Simulation summary

1. Ga3FeSc8 (P63mc): r2SCAN 3d-projected local density of states at the Fermi level per eV per scandium atom 0.70, 3d-projected local density of states at the Fermi level per eV per iron atom 0.50, 4s-projected local density of states at the Fermi level per eV per gallium atom 0.012, 4p-projected local density of states at the Fermi level per eV per gallium atom 0.22
2. Cr2SiB2 (Cmmm): r2SCAN 3d-projected local density of states at the Fermi level per eV per chromium atom 0.65, 3p-projected local density of states at the Fermi level per eV per silicon atom 0.049, 2p-projected local density of states at the Fermi level per eV per boron atom 0.033
3. Zn3PtHf4 (Pmm2): r2SCAN 5d-projected local density of states at the Fermi level per eV per hafnium atom 1.02, 5d-projected local density of states at the Fermi level per eV per platinum atom 0.25, 3d-projected local density of states at the Fermi level per eV per zinc atom 0.024
4. Ir2VNb5 (P-4m2): r2SCAN 4d-projected local density of states at the Fermi level per eV per niobium atom 0.50, 3d-projected local density of states at the Fermi level per eV per vanadium atom 0.95, 5d-projected local density of states at the Fermi level per eV per iridium atom 0.30
5. Zn6Ag5 (Immm): r2SCAN 4d-projected local density of states at the Fermi level per eV per silver atom 0.039, 3d-projected local density of states at the Fermi level per eV per zinc atom 0.004
6. FeMnZr2 (P4/mmm): r2SCAN 4d-projected local density of states at the Fermi level per eV per zirconium atom 0.85, 3d-projected local density of states at the Fermi level per eV per manganese atom 1.22, 3d-projected local density of states at the Fermi level per eV per iron atom 0.82
7. SnMgN (C2/m): r²SCAN+rVV10 5s-projected local density of states at the Fermi level per eV per tin atom 0.073, 5p-projected local density of states at the Fermi level per eV per tin atom 0.31, 2p-projected local density of states at the Fermi level per eV per nitrogen atom 0.10
8. B2 CoFe (Pm-3m): r2SCAN 3d-projected local density of states at the Fermi level per eV per iron atom 0.32, 3d-projected local density of states at the Fermi level per eV per cobalt atom 0.13
9. SnNi10P3 (P-3m1): r2SCAN 3d-projected local density of states at the Fermi level per eV per nickel atom 0.32, 5s-projected local density of states at the Fermi level per eV per tin atom 0.032, 5p-projected local density of states at the Fermi level per eV per tin atom 0.32, 3p-projected local density of states at the Fermi level per eV per phosphorus atom 0.17
10. RhFeTi2Sb2 (R3m): r2SCAN 3d-projected local density of states at the Fermi level per eV per titanium atom 0.41, 3d-projected local density of states at the Fermi level per eV per iron atom 0.79, 4d-projected local density of states at the Fermi level per eV per rhodium atom 0.077, 5s-projected local density of states at the Fermi level per eV per antimony atom 0.005, 5p-projected local density of states at the Fermi level per eV per antimony atom 0.089
11. Zn2CoLa (R3m): r2SCAN 5d-projected local density of states at the Fermi level per eV per lanthanum atom 0.92, 4f-projected local density of states at the Fermi level per eV per lanthanum atom 0.10, 3d-projected local density of states at the Fermi level per eV per cobalt atom 0.71, 3d-projected local density of states at the Fermi level per eV per zinc atom 0.012
12. TiMoCo6 (Pmm2): r2SCAN 3d-projected local density of states at the Fermi level per eV per titanium atom 0.63, 4d-projected local density of states at the Fermi level per eV per molybdenum atom 0.70, 3d-projected local density of states at the Fermi level per eV per cobalt atom 0.68